Relaxed structures from a DFT study of the aqueous cleavage of the Nb-O bond of NbO(OH)2-ONbO(OH)2 (a cluster model of Nb2O5) by water; 3 further explicit waters, hydrolysis

They can include metastable forms and fragments. Learned potentials proposed many of the starting structures.

The products' complex (12 H, 2 Nb and 11 O atoms, singlet), relaxed in B3LYP-D4 in a continuum of water:
25
pbc="F F F"
O -4.289 1.121 0.166
Nb -2.678 0.426 0.981
O -3.558 -0.09 2.648
O -0.881 -0.356 2.206
O -2.168 -0.826 -0.137
Nb 1.774 0.478 -0.711
O 0.841 1.86 -0.197
O 0.027 -0.639 -1.65
O 3.554 0.9 -0.046
O 2.936 -1.527 -1.469
O -1.63 2.027 0.89
O 1.257 -0.777 0.754
O 2.065 0.901 -2.599
H -3.258 -0.858 3.16
H -0.627 0.184 2.97
H -0.261 -0.295 -2.51
H 3.702 1.639 0.563
H 3.251 -2.129 -0.776
H 2.439 -2.088 -2.087
H -0.715 2.019 0.504
H -0.042 -0.505 1.669
H -0.794 -0.738 -1.09
H 1.377 -1.732 0.645
H -4.688 0.764 -0.642
H 2.366 0.242 -3.243

The reactants' complex (12 H, 2 Nb and 11 O atoms, singlet), relaxed in B3LYP-D4 in a continuum of water:
25
pbc="F F F"
O -1.018 1.451 1.721
Nb -0.063 1.953 0.339
O 1.048 3.363 1.142
O -1.338 3.085 -0.607
O -0.241 0.378 -0.817
Nb -0.375 -1.522 -0.84
O 0.314 -1.968 -2.378
O 1.196 -1.78 0.411
O -0.696 -3.688 -0.121
O 1.769 0.735 0.922
O 1.394 2.506 -1.535
O -1.404 -1.242 1.377
O -2.289 -1.741 -1.258
H 1.932 3.592 0.82
H -2.252 3.161 -0.295
H -1.335 -0.289 1.634
H -1.294 -4.236 -0.656
H 1.651 -0.258 0.817
H 2.152 0.899 1.797
H 1.154 2.079 -2.372
H 1.525 3.444 -1.747
H -0.961 -1.733 2.085
H 1.957 -2.258 0.047
H 0.099 -4.222 0.04
H -2.924 -1.709 -0.526

The reactants' complex (12 H, 2 Nb and 11 O atoms, singlet), relaxed in B3LYP-D4 in a continuum of water:
25
pbc="F F F"
O 0.894 -3.352 0.292
Nb -0.21 -2.017 0.111
O -0.005 -1.081 1.884
O -1.356 -2.714 -1.33
O 0.817 -0.737 -0.89
Nb 1.196 1.123 -1.198
O 1.468 1.185 -2.918
O 3.055 1.189 -0.552
O 1.444 3.389 -0.884
O -1.884 -2.996 1.356
O -1.96 -0.335 0.05
O 0.844 1.353 1.199
O -0.718 1.738 -1.069
H 0.576 -1.517 2.525
H -2.187 -2.255 -1.525
H 0.517 0.478 1.554
H 2.302 3.772 -1.132
H -2.233 -3.84 1.023
H -1.699 -3.127 2.3
H -2.282 -0.071 0.926
H -1.584 0.496 -0.359
H 0.158 1.998 1.429
H 3.215 1.358 0.389
H 0.763 3.958 -1.279
H -1.13 2.007 -1.905
